Calculated properties

tetragonal Mg<sub>4</sub>O<sub>5</sub>V in I4/m, no. 87 was studied in HSE06 hybrid DFT (remark: not the ground state), where its largest on-site spin moment equals 2.376 Bohr magnetons.

Within EV93, a neutral interstitial H atom (H<sub>i</sub>) in tetragonal At<sub>2</sub>Cl<sub>2</sub>Cs<sub>2</sub>Pb in I4/mmm, no. 139 (35-atom cell) (remark: doubtful: differences from other cells or methods may come from unequal k-meshes, smearings or other settings) is found to have a largest on-site spin moment of 0.337 Bohr magnetons.

Within r2SCAN+D3(BJ)-ATM, tetragonal Cu<sub>2</sub>F<sub>8</sub>Zr (101) in I422, no. 97 (14.1 Å film) is found to have a largest on-site spin moment of 0.786 Bohr magnetons.

Within DFT (PBEsol), a sheet of Ca<sub>2</sub>I<sub>6</sub>Mn is found to have a largest on-site spin moment of 4.507 Bohr magnetons.

Within r2SCAN meta-GGA, trigonal O<sub>2</sub>Pr<sub>2</sub>S in P-3m1, no. 164 is found to have a largest on-site spin moment of 1.847 Bohr magnetons.

Hf substituting for Y in NaYPO4F in C2/m (1 in 4) was studied in vdW-DF-cx (remark: doubtful: differences from other cells or methods may come from unequal k-meshes, smearings or other settings), where its largest on-site spin moment equals 0.751 Bohr magnetons.

Within HLE16, a Cd atom occupying an Al lattice site (Cd<sub>Al</sub>) (6-fold site) in mullite-type Al<sub>4</sub>Bi<sub>2</sub>O<sub>9</sub> (1 in 8) is found to have a largest on-site spin moment of 0.194 Bohr magnetons.

Within r2SCANh, cubic Br<sub>6</sub>MnTl<sub>2</sub> in Fm-3m, no. 225 is found to have a largest on-site spin moment of 3.322 Bohr magnetons.

Within r2SCAN meta-GGA, a Hf atom occupying a La lattice site (Hf<sub>La</sub>) in monoclinic Al<sub>3</sub>LaO<sub>6</sub> in C2/c, no. 15 (1 in 4) (remark: doubtful: differences from other cells or methods may come from unequal k-meshes, smearings or other settings) is found to have a largest on-site spin moment of 0.381 Bohr magnetons.

cubic Au<sub>2</sub>MgMn (110) in Fm-3m, no. 225 (4.5 Å film) was studied in HSE06 hybrid DFT (remark: doubtful: the result may have an error that comes from the set-up or the analysis), where its largest on-site spin moment equals 4.556 Bohr magnetons.

A neutral I monovacancy (V<sub>I</sub>) (next to 2 Ga and 1 Y) in monoclinic GaI<sub>4</sub>Y in C2/m, no. 12 (36-atom cell) was studied in rVV10, where its largest on-site spin moment equals 0.098 Bohr magnetons.

Within r2SCAN meta-GGA, a neutral interstitial O atom (O<sub>i</sub>) in rhombohedral N<sub>3</sub>Na (32-atom cell) (remark: doubtful) is found to have a largest on-site spin moment of 0.570 Bohr magnetons.

LaFe3B4O12 in R32 was studied in DFT (PBEsol) (remark: not the ground state), where its largest on-site spin moment equals 3.942 Bohr magnetons.

The (110) surface of Cs2RuCl6 in Fm-3m (3.6 Å film) was studied in r2SCAN+D3(BJ), where its largest on-site spin moment equals 1.470 Bohr magnetons.

rhombohedral AuFeO<sub>6</sub>Sr<sub>2</sub> (11-20) in R-3, no. 148 (5.6 Å film) was studied in HSEsol (remark: not the ground state), where its largest on-site spin moment equals 2.693 Bohr magnetons.

Within r2SCAN meta-GGA, trigonal C<sub>2</sub>Ga<sub>2</sub>MnTa<sub>3</sub> in P3m1, no. 156 is found to have a largest on-site spin moment of 3.035 Bohr magnetons.

A sheet of monoclinic HfS<sub>8</sub>SnV<sub>2</sub> in Pm, no. 6 (2 layers) was studied in HSE06+D3(BJ), where its largest on-site spin moment equals 1.141 Bohr magnetons.

A Nb atom occupying a Si lattice site (Nb<sub>Si</sub>) in beta-N<sub>4</sub>Si<sub>3</sub> (16.7% Nb) was studied in HSE06 hybrid DFT (remark: doubtful: differences from other cells or methods may come from unequal k-meshes, smearings or other settings), where its largest on-site spin moment equals 0.214 Bohr magnetons.

Within PBEsol+SOC, Ca2LaRuO6 in R-3 is found to have a largest on-site spin moment of 1.951 Bohr magnetons and a largest single-atom μ<sub>orb</sub> (magnitude) of 0.032 Bohr magnetons.

an UPO$_4$Cl(0 0 1) slab in Cmcm (d$_{slab}$ = 3.5 Å) was studied in PBEsol+U, where its largest on-site spin moment equals 2.051 Bohr magnetons.

A neutral Ba vacancy in BaTi5O11 in P21/c (68-atom cell) was studied in r2SCAN meta-GGA, where its largest on-site spin moment equals 0.743 Bohr magnetons.

CuGeO3 in P21/c was studied in DFT (PBEsol), where its largest on-site spin moment equals 0.629 Bohr magnetons.

Within r2SCAN+rVV10, orthorhombic Cl<sub>4</sub>Os in Cmmm, no. 65 is found to have a largest on-site spin moment of 1.193 Bohr magnetons.

A neutral N monovacancy (V<sub>N</sub>) (2-fold site) in monoclinic BaClN<sub>3</sub> in P2<sub>1</sub>/m, no. 11 (30-atom cell) was studied in r2SCAN+rVV10 (remark: doubtful: the result may have an error that comes from the set-up or the analysis), where its largest on-site spin moment equals 0.177 Bohr magnetons.

monoclinic AsClCo<sub>2</sub>O<sub>4</sub> in P2<sub>1</sub>/m, no. 11 was studied in r2SCAN+rVV10, where its largest on-site spin moment equals 2.607 Bohr magnetons.

Within HSE06+D3, a sheet of orthorhombic AgCl<sub>3</sub>Co in Cmc2<sub>1</sub>, no. 36 (1 layer) (remark: not the ground state) is found to have a largest on-site spin moment of 2.661 Bohr magnetons.

monoclinic F<sub>4</sub>OV<sub>2</sub> in C2/c, no. 15 was studied in vdW-DF2, where its largest on-site spin moment equals 1.911 Bohr magnetons.

Within HSE06 hybrid DFT, tetragonal CoCu<sub>2</sub>O<sub>2</sub>Se<sub>2</sub>Sr<sub>2</sub> (100) in I4/mmm, no. 139 (5.8 Å film) is found to have a largest on-site spin moment of 2.541 Bohr magnetons.

P substituting for O (site 1 of 2) in LuH2O2Cl in Pnma (1 in 16) was studied in r2SCAN+D3(BJ)-ATM (remark: doubtful: the result may have an error that comes from the set-up or the analysis), where its largest on-site spin moment equals 0.102 Bohr magnetons.

Within r2SCAN meta-GGA, hexagonal AlCeCu in P-62m, no. 189 is found to have a largest on-site spin moment of 0.697 Bohr magnetons.

Within r2SCAN meta-GGA, a Hf atom occupying a Ni lattice site (Hf<sub>Ni</sub>) in gamma-Ni<sub>2</sub>O<sub>4</sub>Si (1 in 8) is found to have a largest on-site spin moment of 1.652 Bohr magnetons.

rhombohedral F<sub>6</sub>MoZn (11-20) in R-3, no. 148 (7.8 Å film) was studied in HSE06 hybrid DFT, where its largest on-site spin moment equals 1.532 Bohr magnetons.